Calculations on orthorhombic KLiPuSe3 in No. 63 with r2SCAN+rVV10 yield an electron mass (along c) of 2.7 m_e and an electron mass (along a) of 7.8 m_e.